Computed values

| Crystal | Symmetry | Case | Method | Result |
|---|---|---|---|---|
| stannite CuZn2InSe4 | - | neutral vacant zinc site, Zn-rich regime | r²SCAN | formation energy 2.26 eV |
| CaPd2Al3 | P6/mmm, hexagonal | (10-10) surface | r²SCAN | surface energy 1.20 J/m2 |
| YFe2B6 | Immm | - | r²SCAN | bulk modulus 213 GPa |
| Ta2Mn3Ru | P63/mmc | (21-30) surface | r²SCAN | surface energy 2.64 J/m2 |